- amorphous SnO2, reaction Sn-O + H2 → Sn-H + H-O of one molecule with one Sn-O bond, at one 2.05 Å bond picked for a low transition state, with the attacked Sn bonded to 5 O, and the leaving O to 3 Sn at angles of 102° and 131° to the bond, with the molecule beside it, before it reacts: r2SCAN+rVV10 (remark: a learned potential made the glass; other bonds change too) separation between the Sn under attack and the departing O 2.05 Å, Sn(attacked)–H(attacking, from the molecule) distance 2.17 Å, H···H distance (attacking atom of the molecule to transferred atom) 0.78 Å, distance between the leaving O and the transferred H 2.49 Å